delafossite PtCoO2 by HISS -> volume 10.1 Å³ per atom